r2SCAN meta-GGA predicts that tetragonal NiThSi (space group I4_1md) has a mass density of 9.09 g/cm^3, an energy above the lowest-energy combination of other phases of -37 meV atom⁻¹, an E_coh of 5.92 eV atom⁻¹ and a DOS(EF) of 0.77 per eV per atom.

r2SCAN meta-GGA predicts that Y3Pb (space group Pm-3m) has a net spin moment of 0.64 Bohr magnetons per atom.

r2SCAN meta-GGA predicts that orthorhombic NbLi3O4 (space group Imma) has a calculated electronic band gap of 5.58 eV.

r2SCAN meta-GGA gives Co2SiP (space group Pmn21) a B0 of 213 GPa.

r2SCAN+rVV10 gives triclinic AgRb2PS4 (space group P-1) a net spin moment of 0.00 Bohr magnetons per atom.

r2SCAN meta-GGA predicts that rhombohedral Tc3ReHf2 (space group R-3m) has a V/N of 16.8 Å^3/atom.

r2SCAN meta-GGA gives Sr2ZnSb2 (space group Pmmn) a mass density of 4.99 g/cm^3, an energy above the lowest-energy combination of other phases of 11 meV atom⁻¹ and an E_coh of 3.04 eV atom⁻¹.

r2SCAN+rVV10 gives rhombohedral K2Te7 (space group R-3) a mean sound velocity (Debye average) of 1.53 km/s, a fastest elastic wave speed in any crystal direction of 2.97 km/s, a lowest elastic wave velocity along any direction of 1.12 km/s, a polycrystalline acoustic impedance of 13.5 MRayl and a Cahill's glass limit of the phonon thermal conductivity at 300 K of 0.28 W/m·K.

r2SCAN meta-GGA gives rhombohedral OsFeBiKO6 (space group R3) a net spin moment of 0.00 Bohr magnetons per atom.

Experimentally, VFe2O4 (spinel, Fd-3m) has a saturation moment per atom of 0.103 μB (4.2 K, at 11 kG, vibrating coil magnetometer). r2SCAN+U gives monoclinic VFe2O4 (space group C2/m) a net spin moment of 0.14 Bohr magnetons per atom.

GGA-PBE predicts that monoclinic GdCs9Te6 (space group Cm) has a net spin moment of 0.44 Bohr magnetons per atom.

GGA-PBEsol gives monoclinic AgTl2BSe4 (space group Pc) a formation energy of -0.18 eV atom⁻¹.

r2SCAN+U gives orthorhombic ReTiPb2O6 (space group Pmm2) a mass density of 9.83 g/cm^3 and an energy above the lowest-energy combination of other phases of 52 meV atom⁻¹.

r2SCAN meta-GGA predicts that Sc2Pt3Zn (space group P4/mmm) has a mass density of 12.44 g/cm^3, an energy above the lowest-energy combination of other phases of 20 meV atom⁻¹, an E_coh of 5.55 eV atom⁻¹ and a DOS(EF) of 0.34 per eV per atom.

an independent-particle absorption spectrum (r2SCAN+rVV10, shifted to HSE06's gap) gives orthorhombic InLaBa2Se5 (space group Cmc2_1) (gap: HSE06, wavelength: 589, thickness: 500) a calculated offset of the absorption edge above Eg of 0.14 eV, a polarization anisotropy of the absorption onset of 0.14 eV, a linear absorption coefficient at a wavelength of 589 nm of 1.47 per μm and a theoretical maximum solar cell efficiency for a film 500 nm thick of 20.3 %.

Measurements on Pb2Pd3S2 (laflammeite, monoclinic) find a density of 9.41 g/cm³ (natural mineral, calculated from X-ray cell). r2SCAN meta-GGA gives cubic Pb2Pd3S2 (space group I2_13) a mass density of 8.96 g/cm^3, an energy above the lowest-energy combination of other phases of 10 meV atom⁻¹, an E_coh of 3.89 eV atom⁻¹ and a DOS(EF) of 0.32 per eV per atom.